## thermal ALD cycle Ni(CH$_{2}$CHCH$_{2}$)$_{2}$ → purge → Al(CH$_{3}$)$_{2}$Cl → purge → H$_{2}$ → purge for NiAl on the Al/Ni-terminated (110) surface of NiAl, doses: 10 Pa for 2 s then 100 Pa for 10 s then 100 Pa for 10 s, with 5 s purges
a mean-field microkinetic model on optB88-vdW//rev-vdW-DF2 (worse than guessing on published processes) results
remark: this model missed its lab check; growth from the precursor alone may be false; the model has no sink for the precursor's carbon, so any that stays limits growth; self-limited growth, with solid C favoured
net Al gain per ALD cycle at a substrate temperature of 200 °C: 0.30 atoms/nm²
net Ni gain per ALD cycle at a substrate temperature of 200 °C: 0.29 atoms/nm²

## thermal ALD of Al3Sc on Al/Sc-terminated Al3Sc(111) from Sc(N(CH3)2)3, then Al(CH3)3, doses: 10 Pa for 2 s then 100 Pa for 10 s, with 5 s purges
a mean-field microkinetic model on r2SCAN+rVV10//rev-vdW-DF2 (worse than guessing on published processes) results
remark: this model missed its lab check; growth from the precursor alone may be false; the model has no sink for the precursor's carbon, so any that stays limits growth; saturation is unsure, as dense layers rebuild the surface; no growth of Al3Sc, with solid C favoured; that may be false, as this functional puts deposition too far uphill; not yet steady
net Al gain per ALD cycle at a substrate temperature of 200 °C: 0.019 atoms/nm²
net Sc gain per ALD cycle at a substrate temperature of 200 °C: 0.00 atoms/nm²

## thermal ALD of CuAl2 on Al-terminated θ-CuAl2(001) from Cu(acac)2, then Al(CH3)2Cl, then H2, doses: 10 Pa for 2 s then 100 Pa for 10 s then 100 Pa for 10 s, with 5 s purges, acac: acetylacetonate
a mean-field microkinetic model on optB88-vdW//rev-vdW-DF2 (worse than guessing on published processes) results
remark: this model missed its lab check; the precursor already loosens a ligand as it lands; the model has no sink for the precursor's carbon, so any that stays limits growth; saturation is unsure, as dense layers rebuild the surface; no growth of CuAl2, with solid Al2O3 favoured; that may be false, as this functional puts deposition too far uphill; not yet steady
net Al gain per ALD cycle at a substrate temperature of 100 °C: -0.019 atoms/nm²
net Cu gain per ALD cycle at a substrate temperature of 100 °C: 0.00 atoms/nm²
net Al gain per ALD cycle at a substrate temperature of 200 °C: 0.00 atoms/nm²
net Cu gain per ALD cycle at a substrate temperature of 200 °C: 0.00 atoms/nm²

## thermal ALD of CoAl on Al/Co-terminated CoAl(110) from CoH(PF3)4, then Al(N(CH3)2)3, then H2, doses: 10 Pa for 2 s then 100 Pa for 10 s then 100 Pa for 10 s, with 5 s purges
a mean-field microkinetic model on r2SCAN+rVV10//rev-vdW-DF2 (worse than guessing on published processes) results
remark: this model missed its lab check; growth from the precursor alone may be false; the slab's lower magnetic state isn't used; no growth of CoAl, with solid AlN favoured; that may be false, as this functional puts deposition too far uphill
net Al gain per ALD cycle at a substrate temperature of 100 °C: 0.00 atoms/nm²
net Co gain per ALD cycle at a substrate temperature of 100 °C: 0.00 atoms/nm²

## thermal ALD of Al3Ta on Al-terminated Al3Ta(110) from TaCp(CO)4, then AlH3(N(CH3)3), doses: 10 Pa for 2 s then 100 Pa for 10 s, with 5 s purges
a mean-field microkinetic model on RPBE//rev-vdW-DF2 (worse than guessing on published processes) results
remark: this model missed its lab check; the model has no sink for the precursor's carbon, so any that stays limits growth; saturation is unsure, as dense layers rebuild the surface; no growth of Al3Ta; that may be false, as this functional puts deposition too far uphill; the co-reactant alone keeps depositing its own metal; not yet steady
net Al gain per ALD cycle at a substrate temperature of 100 °C: 0.50 atoms/nm²
net Ta gain per ALD cycle at a substrate temperature of 100 °C: 0.00 atoms/nm²

## thermal ALD of RuAl on Al-terminated RuAl(100) from Ru(C6H6)(chd), then Al(CH3CH(CH2)CH3)3, doses: 10 Pa for 2 s then 100 Pa for 10 s, with 5 s purges, chd: 1,3-cyclohexadiene
a mean-field microkinetic model on optB88-vdW//rev-vdW-DF2 (worse than guessing on published processes) results
remark: this model missed its lab check; growth from the precursor alone may be false; the model has no sink for the precursor's carbon, so any that stays limits growth; the cycles deposit an excess of the co-reactant's metal; the co-reactant alone keeps depositing its own metal
net Al gain per ALD cycle at a substrate temperature of 200 °C: 420 atoms/nm²
net Ru gain per ALD cycle at a substrate temperature of 200 °C: 0.018 atoms/nm²

## thermal ALD of IrAl on Al/Ir-terminated IrAl(110) from Ir(Me-amd)(CO)2, then AlH3(N(CH3)3), doses: 10 Pa for 2 s then 100 Pa for 10 s, with 5 s purges, Me-amd: N,N'-dimethylacetamidinate
a mean-field microkinetic model on r2SCAN+rVV10//rev-vdW-DF2 (worse than guessing on published processes) results
remark: this model missed its lab check; growth from the precursor alone may be false; the precursor already loosens a ligand as it lands; the model has no sink for the precursor's carbon, so any that stays limits growth; unlimited, CVD-like growth from an endless supply of gas, with solid C favoured; the co-reactant alone keeps depositing its own metal
net Al gain per ALD cycle at a substrate temperature of 300 °C: 800 atoms/nm²
net Ir gain per ALD cycle at a substrate temperature of 300 °C: 1100 atoms/nm²
net Al gain per ALD cycle at a substrate temperature of 400 °C: 48000 atoms/nm²
net Ir gain per ALD cycle at a substrate temperature of 400 °C: 36000 atoms/nm²

## thermal ALD of RhAl on Al/Rh-terminated RhAl(110) from [RhCl(PF3)2]2, then Al(CH3)3, doses: 10 Pa for 2 s then 100 Pa for 10 s, with 5 s purges
a mean-field microkinetic model on rev-vdW-DF2 (worse than guessing on published processes) results
remark: this model missed its lab check; growth from the precursor alone may be false; saturation is unsure, as dense layers rebuild the surface; self-limited growth, with solid C favoured
net Al gain per ALD cycle at a substrate temperature of 300 °C: 4.2 atoms/nm²
net Rh gain per ALD cycle at a substrate temperature of 300 °C: 4.2 atoms/nm²

## three-pulse thermal ALD process for Al₃Ti with TiI₄ first, AlCl₃ second and H₂ third on Al-terminated Al₃Ti(110), doses: 10 Pa for 2 s then 100 Pa for 10 s then 100 Pa for 10 s, with 5 s purges
a mean-field microkinetic model on optB88-vdW//rev-vdW-DF2 (worse than guessing on published processes) results
remark: this model missed its lab check; saturation is unsure, as dense layers rebuild the surface; no growth of Al3Ti, with solid Ti7Cl16 favoured; that may be false, as this functional puts deposition too far uphill; not yet steady
net Al gain per ALD cycle at a substrate temperature of 100 °C: -0.016 atoms/nm²
net Ti gain per ALD cycle at a substrate temperature of 100 °C: 0.012 atoms/nm²

## Ti(CH$_{3}$CH(CH$_{3}$)O)4/AlI$_{3}$/H$_{2}$ thermal ALD sequence for TiAl on the Al-terminated γ-TiAl(110) surface, doses: 10 Pa for 2 s then 100 Pa for 10 s then 100 Pa for 10 s, with 5 s purges
a mean-field microkinetic model on rev-vdW-DF2 (worse than guessing on published processes) results
remark: this model missed its lab check; the model has no sink for the precursor's carbon, so any that stays limits growth; saturation is unsure, as dense layers rebuild the surface; no growth of TiAl, with solid TiC favoured; that may be false, as this functional puts deposition too far uphill; not yet steady
net Al gain per ALD cycle at a substrate temperature of 100 °C: 0.00 atoms/nm²
net Ti gain per ALD cycle at a substrate temperature of 100 °C: 0.00 atoms/nm²
net Al gain per ALD cycle at a substrate temperature of 200 °C: 0.00 atoms/nm²
net Ti gain per ALD cycle at a substrate temperature of 200 °C: 0.00 atoms/nm²